{"compound": "Zr2Ru5Si3", "space_group": "R-3m", "method": "r²SCAN", "magnetization M [Bohr magnetons per atom]": 0.0}
{"compound": "LaIr2", "space_group": "Fd-3m", "method": "r²SCAN", "magnetization M [Bohr magnetons per atom]": 0.0}
{"compound": "CuAlSnS4", "space_group": "Imma", "method": "r²SCAN", "magnetization M [Bohr magnetons per atom]": 0.0}
{"compound": "tetragonal LaBiOS2", "method": "r²SCAN+rVV10", "magnetization M [Bohr magnetons per atom]": 0.0}